crystal	system	method	remark	initial-state O 1s binding-energy shift (relative to its element's mean in the defect-free film) [eV]	initial-state O 1s binding-energy shift (relative to the same atom without the defect) [eV]
amorphous InGaZnO$_4$	O atom (bonded to 2 In and 2 Zn; 3.56 Å from the defect) at an O vacancy holding two H (charge +2; as one H on metal and a hydroxyl; the missing O was bonded to 3 In and 1 Zn; nearest metals Zn at 1.7 Å, In at 2.2 Å, In at 2.3 Å, In at 2.5 Å and Zn at 3.0 Å)	r²SCAN	not checked against measurements; a learned potential made the glass; without the cell's charged background, about 0.2 eV higher per unit of positive charge; with the core hole its sign may differ	0.42	0.49